First-principles data

- 4H-SiC, Ge$_\text{Si}$-F$_\text{C}$, 4H polytype, charge 0, spin 1/2, on the hexagonal site of Si and the quasi-cubic site of C, about C1 symmetry, nucleus: C with 4 Si at 1.87 to 1.90 Å, 4.41 Å from the atom with the most spin: HSE06 hybrid DFT A(¹³C) principal value (smallest in magnitude) 28.7 MHz, middle principal component of the carbon-13 HFC tensor (ordered by magnitude) 28.8 MHz, largest-magnitude principal component of the carbon-13 HFC tensor 33.5 MHz, core-polarization correction to the ¹³C Fermi-contact hyperfine coupling -0.92 MHz
- OH/H-terminated Ge(100)-(2×1) (one of each per dimer, all OH on the same side of the dimer row), C atom (in C4H12NSi; bonded to 2 H, N and C; one of 2 alike) of the adsorbed product of the step O-H* + SiH2(NEt2)2 → O-SiH2(NEt2)* + HNEt2, coverage 0.78 per nm²: r²SCAN ΔSCF on r²SCAN+rVV10 geometries (remark: its lab check passed, but had no case like this; the product may have lower forms) E$_B$(C 1s) (adsorbate-free surface E$_{vac}$ = 0, calibrated to one experimental line) 290.50 eV